compound  symmetry  system  theory  result
alpha-gallium germanium telluride  -  -  DD-RSH-CAM with spin-orbit coupling  calculated excess of the least direct gap over the band gap by DD-RSH-CAM 0.04 eV
rhombohedral Sc2N  R-3m  -  DFT (r2SCAN)  spin polarisation of the current, negative for the minority spin 0.00 %; lowest plasma frequency of any direction 2.05 eV; highest plasma frequency of any direction 4.08 eV; resistivity times mean free path 13.2 10⁻¹⁶ Ω m²; resistivity times mean free path, along the best axis 9.9 10⁻¹⁶ Ω m²; resistivity times mean free path, along the worst axis 39.5 10⁻¹⁶ Ω m²
cubic NiZn4  P2_13  spin-orbit: if heavy  DFT (r2SCAN)  phonon-limited resistivity at 300 K along the best direction in r2SCAN, with any correction for spin-orbit coupling 14.32 μΩ cm; ratio of the highest to the lowest resistivity by direction in r2SCAN, with any correction for spin-orbit coupling 1.00; phonon-limited resistivity at 77 K by Ziman's formula in r2SCAN, with any correction for spin-orbit coupling 2.48 μΩ cm; rise of the phonon-limited resistivity with temperature at 300 K in r2SCAN, with any correction for spin-orbit coupling 0.355 % per K; Drude lifetime of the electrons at 300 K in r2SCAN, with any correction for spin-orbit coupling 16.8 fs; plasma energy in r2SCAN, with any correction for spin-orbit coupling 4.51 eV
orthorhombic Mn3As  Cmcm  -  DFT (r2SCAN)  largest atomic moment 4.00 μB; magnetisation 0.00 T; size of the spin polarisation at Fermi level 0.00 %